Compound & System & Theory & Remark & Transition level above valence band of 4H-SiC (-3/-4) [eV] \\
\hline
V_Si near the interface of SiO₂ on the 4H polytype of SiC, (112̄0) face & 6.8 Å into the 4H-SiC from interface 1, at a site bonded to 4 C & r2SCAN meta-GGA & one site in one model; one charge is only metastable; the same calculation in HSE06 missed its lab check & 2.94 \\